Simulation summary

According to DFT (r2SCAN), a neutral Dy vacancy in DyRuB2 (Pnma) (remark: 4f moments left out) has a total magnetic moment change ΔM upon vacancy formation of 0.00 Bohr magnetons. According to DFT (r2SCAN), a neutral Sn monovacancy (VSn) in eta-AuSn4 (Ccce, orthorhombic) has a total magnetic moment change ΔM upon vacancy formation of 0.00 Bohr magnetons. At the DFT (r2SCAN) level, a neutral N monovacancy (VN) in rhombohedral Li23Zr12N23 (R3, rhombohedral) shows a total magnetic moment change ΔM upon vacancy formation of 0.00 Bohr magnetons. According to DFT (r2SCAN), a neutral O vacancy in Lu2Si2O7 (C2/m) has a total magnetic moment change ΔM upon vacancy formation of 0.00 Bohr magnetons. At the DFT (r2SCAN) level, a neutral In monovacancy (VIn) in tetragonal Zr5AgIn2 (I4/mcm, tetragonal) shows a total magnetic moment change ΔM upon vacancy formation of -2.65 Bohr magnetons. According to DFT (r2SCAN), a neutral N vacancy in Sc7O6N3 (P-31m) has a total magnetic moment change ΔM upon vacancy formation of 0.00 Bohr magnetons. According to DFT (r2SCAN), a neutral Ca monovacancy (VCa) in orthorhombic CaSn2Te3 (Cmmm, orthorhombic) has a total magnetic moment change ΔM upon vacancy formation of 0.00 Bohr magnetons. At the DFT (r2SCAN) level, a neutral S monovacancy (VS) in cubic Y3AsS3 (I4132, cubic) shows a total magnetic moment change ΔM upon vacancy formation of 1.01 Bohr magnetons.